Simulation summary

We ran r2SCAN+rVV10 on TlSbSe2 [C2/m, No. 12] and found that its net magnetization is 0.00 μB per atom.
We ran r2SCAN on Pd2Ca5Ge [I4/mcm, No. 140] (remark: the magnetic order is undecided) and found that its net magnetization is 0.07 μB per atom.